Computed values

ZrNb₂Mo₂ [Cmcm, no. 63] by r²SCAN => unscreened Drude plasma energy 6.21 eV, minimum Drude plasma frequency over polarization directions 5.44 eV, lowest plasmon frequency 11.39 eV, quasi-static Q_LSPR (−ε1/ε2) at 633 nm 0.17, solar absorptance at zero transmittance 33 %, visible transmittance T_vis at a film thickness of 10 nm 18 %
ThHfFe₂H₆ [R-3m, no. 166] by r²SCAN shifted to the HSE06 gap => calculated absorption onset relative to the band gap 0.00 eV, optical absorption edge at 10 μm⁻¹ (direct transitions only) 1.58 eV, absorption coefficient at 589 nm from direct transitions 36 per μm, theoretical maximum power conversion efficiency of a 0.5 μm thick solar cell from direct absorption 33.0 %
Ni3CoF8 [C222] by r²SCAN+U => average electron effective mass 28.00 mₑ
CoIrSb6 [C2/m] by HSE06 => calculated band gap 0.5 eV